Simulation summary

We ran r2SCAN on Cd4B6O13 in I-43m and found that its formation energy from the elements is -2.15 eV atom⁻¹.
When ScFeGe in P-62m, No. 189 is calculated with r2SCAN, the formation energy from the elements is -0.57 eV atom⁻¹.
When BeRe2O8 in P-3m1, No. 164 is calculated with r2SCAN, the bulk modulus B is 37 GPa.
We ran r2SCAN on C at an interstitial site (C_i) in HfTi3N2 in Amm2, No. 38 and found that its binding energy of an extra carbon atom to the host lattice is 0.90 eV, its relaxation volume of one C interstitial is 3.5 Å^3 and its change in total cell magnetisation on addition of one carbon atom is 0.00 μB.